Calculated properties

Task: estimate the HSE06 hybrid DFT result for an O(N)-Li(Al) pair in wurtzite AlN (P6_3mc) (charge 0, spin 1/2, about Cs symmetry, nucleus: N with 3 Al at 1.89 Å and 1 Li at 2.35 Å, with the most spin).
Answer: PAW-sphere p spin population of the atom 0.482 electrons